Computed values

Compound	Symmetry	Theory	Density [g/cm³]	Energy above competing phases [meV/atom]	Cohesive energy [eV/atom]
Mn5O4	C222	r2SCAN meta-GGA	4.88	41	4.71